DFT results

solid Mo(C9H14Si)2 (C9H14Si has SMILES C[Si](C)(C)c1ccccc1), molecular crystal, space group P212121, 4 formula units per primitive cell, hypothetical packing copied from the Cr analogue
functional: r2SCAN-D4//rev-vdW-DF2
remark: the same calculation in rev-vdW-DF2 missed its lab check on differences between like compounds
electronic energy change on sublimation (no vibrational terms): 114.1 kJ/mol
Δ$_{sub}$H at 298 K (approximated by static Δ$_{sub}$E − 2RT): 109.1 kJ/mol
DFT-D4 dispersion term in the electronic sublimation energy: 80.9 kJ/mol

sublimation Al2(C6H9F3NO)2(Me)4(s) → Al2(C6H9F3NO)2(Me)4(g) (C6H9F3NO has SMILES CC(C)(C)N=C([O-])C(F)(F)F), molecular crystal, SG P21/c, 2 f.u./primitive cell, disordered structure treated as ordered
functional: r2SCAN-D4//rev-vdW-DF2
remark: the same calculation in rev-vdW-DF2 missed its lab check on differences between like compounds
electronic energy change on sublimation (no vibrational terms): 111.1 kJ/mol
Δ$_{sub}$H at 298 K (approximated by static Δ$_{sub}$E − 2RT): 106.1 kJ/mol
DFT-D4 dispersion term in the electronic sublimation energy: 77.4 kJ/mol

sublimation 1/2 Al2(C5H9O2)2(C4H9)4(s) → AlC13H27O2(g) (C5H9O2 has SMILES [O-]CC1CCCO1, C4H9 has SMILES [CH2-]C(C)C), molecular crystal, space group P$\bar{1}$, Z = 1 in the primitive cell
functional: r2SCAN-D4//rev-vdW-DF2
remark: the same calculation in rev-vdW-DF2 missed its lab check on differences between like compounds
electronic energy change on sublimation (no vibrational terms): 164.8 kJ/mol
Δ$_{sub}$H at 298 K (approximated by static Δ$_{sub}$E − 2RT): 159.8 kJ/mol

solid C9H18N3O6Sb (SMILES CN(C)C(=O)[O][Sb]([O]C(=O)N(C)C)[O]C(=O)N(C)C), molecular solid, P21/c, 4 f.u. per primitive cell
functional: r2SCAN+rVV10//rev-vdW-DF2
remark: the same calculation in rev-vdW-DF2 missed its lab check on differences between like compounds
electronic energy change on sublimation (no vibrational terms): 158.2 kJ/mol
Δ$_{sub}$H at 298 K (approximated by static Δ$_{sub}$E − 2RT): 153.2 kJ/mol